Simulation summary

When Li5Sr3Cd2 [Cmmm, No. 65] is calculated with r2SCAN+rVV10 (remark: the magnetic order is undecided), the magnetic moment is 0.07 μ_B/atom.
We ran r2SCAN on Na5Ru19P12 [P-62m] (remark: the magnetic order is undecided) and found that its magnetic moment is 0.05 μ_B/atom.